DFT results

gaseous CoCl2(SMe2), name: dichloro(dimethyl sulfide)cobalt by ωB97X-D3(BJ) -> Co(center)–Cl(ligand) distance 2.161 Å, Co-S internuclear distance 2.374 Å, angle between two Co–Cl bonds 152 °, smallest ∠(Cl–Co–S) 102 °, maximum Cl–Co–S valence angle 106 °